Computed values

[DFT (PBE)] Cs2PtI6 (Fm-3m): average electron effective mass = 0.45 m₀